DFT results

crystal; system; functional; result
RhCl(PF₃)₂···(CH₃)₂NNH₂ reactant complex on the gas-phase protonolysis pathway to Rh(CH₃N(CH₃)NH)(PF₃)₂ + HCl; singlet; ωB97X-D3(BJ); "rhodium–chlorine distance for the bond that the reaction cleaves 2.33 Å; Mayer bond order (MBO) of the Rh–Cl bond cleaved during the reaction 0.74; hydrogen–nitrogen distance for the bond that the reaction cleaves 1.03 Å; Mayer bond order (MBO) of the H–N bond cleaved during the reaction 0.92; separation of the rhodium and nitrogen atoms between which the reaction forms a bond 2.14 Å; MBO(Rh–N) for the bond formed during the reaction 0.44"
an intermediate of the gas-phase ligand exchange RhCl(CO)2 + GeH4 → RhH(CO)2 + GeH3Cl; singlet, whose only reacting bonds are the old Rh-Cl and the new Rh-H; ωB97X-D3(BJ); "rhodium–chlorine distance for the bond that the reaction cleaves 2.33 Å; Mayer bond order (MBO) of the Rh–Cl bond cleaved during the reaction 0.89; germanium–hydrogen distance for the bond that the reaction cleaves 2.12 Å; Mayer bond order (MBO) of the Ge–H bond cleaved during the reaction 0.16; separation of the rhodium and hydrogen atoms between which the reaction forms a bond 1.56 Å; MBO(Rh–H) for the bond formed during the reaction 0.78"